At the HSE06 on r2SCAN geometries level, an O atom (bonded to 1 Ga and 2 Zn; 3.51 Å from the defect) at an O vacancy (charge 0; the missing O was bonded to 4 Zn; nearest metals Zn at 1.6 Å, Zn at 1.8 Å, Zn at 1.8 Å, Zn at 2.9 Å and Zn at 3.1 Å) in amorphous In-Ga-Zn oxide (In:Ga:Zn = 1:3:6) (remark: such values missed their lab check; a learned potential made the glass) shows a quadrupole coupling C_Q of ¹⁷O of -3.00 MHz.

According to optB86b-vdW on r2SCAN geometries, vacancy-assisted Sb migration in titanium(IV) carbide (TiC) (space group Fm3̄m) (substitutional on the C site, paired with V_C) (remark: not checked against measurements) has a solute-vacancy binding energy (positive if they attract) of 0.18 eV.

According to r²SCAN, an O atom (bonded to 2 Ga and 1 Zn; 2.35 Å from the defect) at interstitial H (charge -1; as a hydroxyl; nearest metals Ga at 2.4 Å, Ga at 2.6 Å, Zn at 2.7 Å, Ga at 2.8 Å and Ga at 2.8 Å) in amorphous Ga-Zn-O with Ga:Zn = 1:1 (remark: such values missed their lab check; a learned potential made the glass; metals trap two of the electrons) has a quadrupole coupling C_Q of ¹⁷O of 4.39 MHz and a field-gradient asymmetry η of 0.39.

According to RPBE on rescaled rev-vdW-DF2 geometries, inward nitrogen diffusion at NiAl(100) (Al-terminated) (initial state: most stable surface site, final state: most stable subsurface site down to 2.15 Å, moving atom: the most weakly adsorbed of 7 N per cell (10.6 nm⁻²), others remain adsorbed) (remark: not checked against measurements) has an overall barrier (without zero-point energy) of 5.80 eV.

At the PBEsol on r2SCAN+rVV10 geometries level, a substrate-free ZrO₂ film 8 cation layers thick, cut parallel to the (112) plane of the tetragonal P42/nmc crystal (indices based on a 3.6 × 3.6 × 5.2 Å unit cell, F substituted for 2 O per 37 Å² on each face, 2 F per O removed) (remark: not checked against measurements; the bare film is only metastable; it may have no barrier to the lower form; only metastable) shows an energy change from the bare film (per O replaced by 2 F, taking up HF and giving off H2O, negative if favorable) of -2.426 eV.

According to PBE0-D3(BJ) on r2SCAN+rVV10 geometries, one triplet O2 molecule in amorphous-phase TiSi₂O₆ (at one cell's bottleneck, in a ring of 2 Ti, 4 Si and 6 O atoms, centred 1.97 Å from the nearest atom of the undisturbed glass, closest contact O to O 2.52 Å) (remark: not checked against measurements; a learned potential made the glass; the search can miss sites where the gas takes an electron or reacts) has a barrier to permeation (highest point of the easiest path through the glass, relative to the free gas) of 0.91 eV and a barrier to diffusion (highest point of the easiest path through the glass, relative to the lowest site) of 1.14 eV.

At the HSE06 on r2SCAN geometries level, an O atom (bonded to 2 Ga and 1 Zn; 2.65 Å from the defect) at an O vacancy holding one H (charge +1; as H on metal; the missing O was bonded to 2 In and 1 Zn; nearest metals In at 2.0 Å, Zn at 2.1 Å, In at 2.1 Å, Zn at 2.9 Å and Ga at 3.6 Å) in amorphous In-Ga-Zn oxide (In:Ga:Zn = 2:1:2) (remark: such values missed their lab check; a learned potential made the glass) shows a quadrupole coupling C_Q of ¹⁷O of 6.21 MHz.

At the r2SCAN+rVV10 level, the etch step (*O)3Si(CH3) + HF(g) + HF(g) → (*O)2SiF(CH3) + *OH + HF(g) (HF breaking the Si-O back bond, with a second HF as the proton's relay) on low-cristobalite SiO₂(101) with 4.9 Si–CH₃ per square nanometre (simulation cell of 1.63 nm²) (remark: the saddle covers only a later part of the step) shows a Si-F distance at the transition state (a bond that the reaction forms) of 1.67 Å, a F-H distance at the transition state (a bond that the reaction forms) of 0.95 Å, a O-H distance at the transition state (a bond that the reaction forms) of 0.97 Å, a F-H distance at the transition state (a bond that the reaction breaks, shorter of two) of 1.59 Å, a F-H distance at the transition state (a bond that the reaction breaks, longer of two) of 1.83 Å and a Si-O distance at the transition state (a bond that the reaction breaks) of 2.39 Å.

According to r2SCAN+rVV10, the band of the rock of CH3 bonded to N (mixed with the antisymmetric N-C stretch of CH3 bonded to N; the lower in wavenumber of 2 such; 9 modes per cell) at the reacting site after the step O-H* + Hf(NMe2)4 → O-Hf(NMe2)3* + HNMe2 on 4H-SiC(0001):OH (1 OH per top Si) (in-plane cell area of 1.0 nm²) (remark: not checked against measurements; an idealized termination; the product may have lower forms) has an infrared intensity (per cell, field normal to the surface) of 18 km/mol.

At the r²SCAN level, a Ga atom (bonded to 4 O; 3.86 Å from the defect) at an O vacancy (charge +2; the missing O was bonded to 1 In and 2 Ga; nearest metals Ga at 2.1 Å, In at 2.1 Å, Ga at 2.2 Å, Ga at 2.6 Å and Ga at 3.4 Å) in amorphous In-Ga-O with In:Ga = 1:2 (remark: not checked against measurements; a learned potential made the glass; without the cell's charged background, about 0.2 eV higher per unit of positive charge; with the core hole its sign may differ) shows an initial-state Ga 1s binding-energy shift (relative to its element's mean in the defect-free film) of 0.04 eV and an initial-state Ga 1s binding-energy shift (relative to the same atom without the defect) of -0.06 eV.

According to r²SCAN, an O atom (bonded to 3 In; 3.67 Å from the defect) at an O vacancy holding one H (charge -1; as H on metal; the missing O was bonded to 3 In and 1 Ga; nearest metals Ga at 1.7 Å, In at 1.9 Å, In at 2.4 Å, In at 2.5 Å and In at 3.6 Å) in amorphous In-Ga-O with In:Ga = 3:1 (remark: such values missed their lab check; a learned potential made the glass; it may ionize in a larger cell; metals trap two of the electrons, and in HSE06 such forms are almost never as stable as charge +1) has a quadrupole coupling C_Q of ¹⁷O of 4.13 MHz and a field-gradient asymmetry η of 0.56.

At the HSE06 on r2SCAN geometries level, a Zn atom (bonded to 4 O at 1.89 to 1.98 Å) in amorphous Ga-Zn oxide (Ga:Zn = 2:1) (defect-free, quenched sample 6) (remark: such values missed their lab check; a learned potential made the glass) shows a quadrupole coupling C_Q of ⁶⁷Zn of 20.1 MHz.

At the LAK ΔSCF on r2SCAN geometries level, an O atom (neighbours Zn at 2.02 Å (which has 3 O), Zn at 2.05 Å (4 O), Zn at 2.08 Å (4 O), Zn at 2.11 Å (4 O), Zn at 2.17 Å (4 O); 2.75 Å from the defect) at an O vacancy (charge 0; the missing O was bonded to 4 Zn; nearest metals Zn at 1.7 Å, Zn at 1.8 Å, Zn at 1.9 Å, Zn at 2.1 Å and Zn at 3.2 Å) in amorphous In-Zn oxide (In:Zn = 1:5) (remark: not checked against measurements; a learned potential made the glass; it may ionize in a larger cell) shows a core-level O 1s binding-energy shift (relative to its element's mean in the defect-free film) of 0.12 eV.

According to ωB97M-V//ωB97X-D3(BJ), the gas-phase ion-pair formation e⁻ + HfF(NMe2)2 → HfF(NMe2)⁻ + NMe2⁺ (rearranged) + e⁻ (remark: not checked against measurements) has a thermochemical threshold energy at 0 K of 9.16 eV.

At the one-shot HSE06 on r2SCAN+rVV10 orbitals and geometries level, a slab model of the orthorhombic Pca21 HfO₂ (100) surface (free-standing, 6 cation layers) (c as the polar axis, adsorbate-free 1×2 supercell of area 51 Å² containing 1 Ba_Hf and 1 V_O, dopants in the first cation layer from the surface) (remark: the same calculation in r2SCAN+rVV10 missed its lab check; the doped film is only metastable) shows a segregation energy from the film's middle (negative if favorable) of -3.000 eV per Ba.

According to LDA, rocksalt CaO with 4 Ca replaced by Ba in a supercell of 16 formula units (one SQS supercell relaxed to zero stress, P1 symmetry, pseudocubic a ≤ b ≤ c) (remark: not checked against measurements; includes local shifts around the defects) has a mean polar displacement of Ca along a of 0.005 Å, a mean polar displacement of Ca along b of 0.049 Å, a mean polar displacement of Ca along c of 0.091 Å and an ionic polarization from formal charges of 12.8 μC/cm².

According to optB86b-vdW on r2SCAN geometries, Ru migration by the interstitial mechanism in Ta4N5 (space group I4/m) (remark: not checked against measurements; a lower path may be missing) has a migration barrier (in all three dimensions) of 4.10 eV and a solution energy at the highest saddle (against bulk Ru) of 7.53 eV.

At the r2SCAN with half a core hole level, an O atom (neighbours Ga at 1.83 Å (which has 4 O), Ga at 1.83 Å (4 O), Ga at 2.08 Å (5 O)) in amorphous Ga-Zn-O with Ga:Zn = 1:2 (pristine, quenched model 1, 1 eV broadening, energies calibrated against the measured ZnO peak) (remark: such values missed their lab check; a learned potential made the glass) shows an onset of the O K-edge absorption (where the cross-section reaches 0.25 Mb) of 532.61 eV, a centroid of the O K-edge absorption (over 528 to 548 eV) of 539.15 eV, a peak energy of the O K-edge absorption (1st of 4 peaks) of 536.4 eV, a peak energy of the O K-edge absorption (2nd of 4 peaks) of 538.2 eV, a peak energy of the O K-edge absorption (3rd of 4 peaks) of 541.9 eV and a peak energy of the O K-edge absorption (4th of 4 peaks) of 545.4 eV.

At the r2SCAN on r2SCAN+rVV10 geometries level, a surface Cu atom (bonded to 8 Cu, and to N of the adsorbate; 0.1 Å above the adsorbate-free surface's top heavy atom; one of 2 alike) beside the adsorbed product of the step NH3 → NH2* + H* (NH3 dissociates at a bond to H) on bare Cu(100) surface (coverage = 0.99/nm2) (remark: the product may have lower forms) shows a Bader charge of Cu (ground state) of 0.22 e and a Bader charge of Cu (with the core hole, counting its charge) of 0.70 e.

At the r²SCAN level, a complex of a Be interstitial and a B-on-Ga substitution (Beᵢ–B_Ga) in wurtzite gallium mononitride (charge +2, Cs symmetry, local vibrational mode: the highest of 13, mainly a stretch of N-B) shows an isotope shift of the harmonic wavenumber (¹⁰B in place of ¹¹B at the defect's B) of 37.0 cm-1 and an isotope shift of the harmonic wavenumber (¹⁵N in place of ¹⁴N at an N 1.46 Å from the defect's B) of -8.3 cm-1.

According to RPBE on rescaled r2SCAN geometries, a free-standing 2.45 nm thick (0001) film of Ta2N (space group P-3m1) (15 atomic layers, both faces Ta-terminated and cut 1.26 Å above the next N layer, 300 K, current along [1-100]) (remark: not checked against measurements) has a ballistic conductance per width (Fermi level shifted by -0.2 eV) of 19.2 G₀/nm, a ballistic conductance per width (Fermi level shifted by -0.1 eV) of 17.2 G₀/nm, a ballistic conductance per width (Fermi level shifted by +0.1 eV) of 16.7 G₀/nm and a ballistic conductance per width (Fermi level shifted by +0.2 eV) of 16.7 G₀/nm.

According to HSE06 ΔSCF on r2SCAN+rVV10 geometries, a Ti atom (in ClHOTi; bonded to O and Cl, and to 2 O of the surface) of the adsorbed product of the step (O)2TiCl2* + H2O → (O)2TiCl(OH)* + HCl (earlier: TiCl4 binds at O-H and loses Cl as HCl, then the grafted group loses Cl as HCl to another O-H) on hydroxylated anatase TiO₂(001) slab with 4.7 terminally bound OH per nm² of surface (coverage = 0.78/nm2) (remark: its lab check passed, but had no case like this; the real surface's full reconstruction is left out; its calibration, in a metal, may not carry over; the product may have lower forms; less sure for a transition metal in a compound) has a core-level Ti 2p3/2 binding energy (from the vacuum level of the adsorbate-free surface, calibrated to one measured line) of 463.19 eV.

At the HSE06 level, a complex of a native O interstitial and a Ti-on-Hf substitution (Oᵢ–Ti_Hf) in monoclinic hafnium(IV) oxide (space group P2₁/c) (charge +1, spin 1/2, about C1 symmetry, nucleus: O with 1 O at 1.36 Å, 1 Ti at 2.10 Å and 2 Hf at 2.35 to 2.37 Å, 1.36 Å from the atom with the most spin) shows a net p spin on the atom (in its PAW sphere) of 0.167 electrons.

According to binary-encounter-Bethe (BEB) theory on G0W0 levels//ωB97X-D3(BJ), gaseous AlMe2(OH) (name: hydroxodimethylaluminium) (remark: not checked against measurements) has a total electron-impact ionization cross section at 12 eV of 0.255 Å², a total electron-impact ionization cross section at 15 eV of 1.44 Å², a total electron-impact ionization cross section at 20 eV of 4.16 Å², a total electron-impact ionization cross section at 30 eV of 7.92 Å², a total electron-impact ionization cross section at 50 eV of 10.9 Å² and a total electron-impact ionization cross section at 70 eV of 11.5 Å².